Within r²SCAN+rVV10, C22H22CoN8O6S2 (space group P-1) is found to have a nearest-neighbour N–H distance of 1.02 Å, a nearest-neighbour C–H distance of 1.08 Å, a nearest-neighbour C–N distance of 1.32 Å, a shortest C–C bond length of 1.37 Å, a nearest-neighbour O–S distance of 1.46 Å and a nearest-neighbour Co–N distance of 2.10 Å.
Nb3SeBr4Cl3 (space group P3m1) was studied in r²SCAN+rVV10, where its nearest-neighbour Nb–Cl distance equals 2.42 Å, its nearest-neighbour Nb–Se distance equals 2.51 Å and its nearest-neighbour Nb–Br distance equals 2.68 Å.
Within r²SCAN+rVV10, BaSr2SbN (space group P4/mmm) is found to have a nearest-neighbour Sr–N distance of 2.61 Å, a nearest-neighbour Ba–N distance of 2.71 Å and a nearest-neighbour Ba–Sb distance of 3.68 Å.
InY5 (space group Amm2) was studied in r2SCAN, where its shortest Y–Y bond length equals 3.39 Å and its nearest-neighbour Y–In distance equals 3.41 Å.